First-principles data

formula & system & theory & remark & activation barrier [eV] & energy barrier of the reverse surface reaction, from adsorbed products [eV] \\
\hline
amorphous SiO2 with 4.1 OH per nm² & reaction O-H* + O-AlMe2* → (O)2AlMe* + CH4 (later ligand exchange; following O-H* + AlMe3 → O-AlMe2* + CH4; the grafted Al is bonded to one O and one OH of the surface), 1.45 nm² cell & ωB97M-V//r2SCAN+rVV10 & r2SCAN+rVV10 missed its lab check on barriers; a higher saddle may lie on the way; one patch of a glass that a learned potential made & 0.67 & 1.71 \\